DFT results

We ran r2SCAN meta-GGA on tetragonal Fe1 Mn1 P2 Sr1 in I-4m2, #119 and found that its absorption of a small sphere in water (400 to 700 nm) is 16 μm²/μm³ and its absorption of a small sphere in water (700 to 1350 nm) is 4.7 μm²/μm³.
We ran r2SCAN meta-GGA on RuInSn2 in Cmcm and found that its absorption of a small sphere in water (400 to 700 nm) is 8.5 μm²/μm³ and its absorption of a small sphere in water (700 to 1350 nm) is 4.1 μm²/μm³.
We ran r2SCAN meta-GGA on monoclinic Mo1 Pd4 Pt1 in P2/m, #10 and found that its absorption of a small sphere in water (400 to 700 nm) is 10 μm²/μm³ and its absorption of a small sphere in water (700 to 1350 nm) is 2.5 μm²/μm³.
We ran r2SCAN meta-GGA on rhombohedral Ge1 S3 Se3 Y8 in R-3m, #166 and found that its absorption of a small sphere in water (400 to 700 nm) is 30 μm²/μm³ and its absorption of a small sphere in water (700 to 1350 nm) is 11 μm²/μm³.
When orthorhombic Co1 Fe2 in Cmcm, #63 is calculated with r2SCAN meta-GGA, the absorption of a small sphere in water (400 to 700 nm) is 14 μm²/μm³ and the absorption of a small sphere in water (700 to 1350 nm) is 5.9 μm²/μm³.
We ran r2SCAN meta-GGA on α-molybdenum digermanide and found that its absorption of a small sphere in water (400 to 700 nm) is 4.7 μm²/μm³ and its absorption of a small sphere in water (700 to 1350 nm) is 1.7 μm²/μm³.
When hexagonal Sc1 Zr3 in P6_3/mmc, #194 is calculated with r2SCAN meta-GGA, the absorption of a small sphere in water (400 to 700 nm) is 12 μm²/μm³ and the absorption of a small sphere in water (700 to 1350 nm) is 4.3 μm²/μm³.
We ran r2SCAN meta-GGA on orthorhombic In4 Mg1 Sn3 in Immm, #71 and found that its absorption of a small sphere in water (400 to 700 nm) is 5.4 μm²/μm³ and its absorption of a small sphere in water (700 to 1350 nm) is 1.4 μm²/μm³.
We ran r2SCAN meta-GGA on tetragonal Ag4 Al1 in I4/m, #87 and found that its absorption of a small sphere in water (400 to 700 nm) is 27 μm²/μm³ and its absorption of a small sphere in water (700 to 1350 nm) is 0.87 μm²/μm³.
We ran r2SCAN meta-GGA on monoclinic Pd2 Zn13 in C2/m, #12 and found that its absorption of a small sphere in water (400 to 700 nm) is 11 μm²/μm³ and its absorption of a small sphere in water (700 to 1350 nm) is 2.9 μm²/μm³.
When Ti4MoCo3 in P4/mmm is calculated with r2SCAN meta-GGA, the absorption of a small sphere in water (400 to 700 nm) is 9.5 μm²/μm³ and the absorption of a small sphere in water (700 to 1350 nm) is 4.8 μm²/μm³.
We ran r2SCAN meta-GGA on Sr5Ni2Zn5 in C2/m and found that its absorption of a small sphere in water (400 to 700 nm) is 28 μm²/μm³ and its absorption of a small sphere in water (700 to 1350 nm) is 6.8 μm²/μm³.
When rhombohedral Ir2 La3 Rh7 in R-3m, #166 is calculated with r2SCAN meta-GGA, the absorption of a small sphere in water (400 to 700 nm) is 12 μm²/μm³ and the absorption of a small sphere in water (700 to 1350 nm) is 3.3 μm²/μm³.
When monoclinic K3 La2 S6 Th1 in C2/m, #12 is calculated with r²SCAN+rVV10, the absorption of a small sphere in water (400 to 700 nm) is 2.0 μm²/μm³ and the absorption of a small sphere in water (700 to 1350 nm) is 3.4 μm²/μm³.
When orthorhombic Ca1 Co2 Si3 in Cmcm, #63 is calculated with r2SCAN meta-GGA, the absorption of a small sphere in water (400 to 700 nm) is 16 μm²/μm³ and the absorption of a small sphere in water (700 to 1350 nm) is 6.0 μm²/μm³.
When tetragonal Ga1 Zn2 Zr2 in P4/mbm, #127 is calculated with r2SCAN meta-GGA, the absorption of a small sphere in water (400 to 700 nm) is 14 μm²/μm³ and the absorption of a small sphere in water (700 to 1350 nm) is 4.3 μm²/μm³.